Simulation summary

1. TiPdGe on AlN(000-1): r2SCAN interface energy 1.97 J/m²
2. cubic TiC (100)/tetragonal ZnP2 (001) interface: r2SCAN+rVV10 shortest distance across 1.78 Å, interface dipole 0.44 eV
3. a-Y0.5Zr0.5O1.5N0.17/GaN: r2SCAN with hybrid band edges (remark: a learned potential made the glass) hole barrier 0.664 eV
4. Au (111)/LaGaO3 (120): r2SCAN+rVV10 spacing 2.08 Å
5. tetragonal ZnAl2Te4 (100) on top of orthorhombic Li3PO4 (101): r2SCAN+rVV10 with HSE06 band edges valence offset (film less substrate) 1.32 eV, conduction offset (film less substrate) -4.45 eV
6. monolayer arsenene on Pd(111): r2SCAN+rVV10 unrelaxed work of separation 2.025 J/m², spacing 2.165 Å, work function of the contact 5.361 eV, change of vacuum level on adding the sheet -0.610 eV
7. Cr (110)/ZnTiO3 (0001): r2SCAN+rVV10 spacing 1.85 Å
8. As in place of Si at the interface of TiSi(001) on Si(111), 0.49×10¹⁴ per cm²: r2SCAN (remark: an idealized interface; this method failed its lab check) shift of the electron barrier (doped less clean) -0.03 eV